DFT results

formula	space group	functional	E_form [eV/atom]
Hf2CoP	Amm2, #38	vdW-DF-cx	-0.97
TiNb	Fd-3m	HSE06	0.10
beta-Y2Si2O7	C2/m, #12	r²SCAN	-3.56
MgSnF6	R-3, #148	PBEsol	-2.55
BaCaZn2Ge2	P-3m1, #164	PET-OMAD-S (machine-learned potential)	-0.53
SrGa3Al	I4mm, #107	OFR2	-0.41
Cu2In3	P-3m1, #164	PBEsol	0.04
LuScHf2Ge8	Cm, #8	SevenNet-0 (machine-learned potential)	-0.56
TaAgPtZn	I-4m2, #119	vdW-DF	-0.16
CaO3	Aea2, #41	LDA	-1.85
Li2InBiTe4	P2/m, #10	PBEsol	-0.52
CsBa2TlI6	R3	r²SCAN	-1.87